First-principles data

bare Pnma-NiSi(010) (shortest cell edge along b), surface Ni atom (bonded to H and 4 Si; 0.1 Å above the adsorbate-free surface's top heavy atom; one of 2 alike) beside reacted SiH(NMe2)3 (split into C6H18N3Si (on Si) and H (on Ni)), surface concentration Γ = 0.89 nm⁻² by RPBE ΔSCF on r2SCAN+rVV10 geometries (remark: its lab check passed, but had no case like this; the thin slab distorts; the surface is metastable, as it has a lower form; other products may be lower) => binding energy offset of the nickel 2p3/2 photoemission peak from the substrate's own peak -0.62 eV